Within r2SCAN+U+rVV10, Br2 I1 Mn1 Tl1 (P21/m) is found to have an electron density-of-states effective mass of 1.2 m_e, an effective density of states for electrons at room temperature of 3.4e+19 cm⁻³, an E(next same-spin CB) − E(lowest CB) of 0.36 eV, a m_h* of 1.3 m_e, a hole DOS effective mass of 2.5 m_e and an effective density of states in the valence band at room temperature of 9.6e+19 cm⁻³.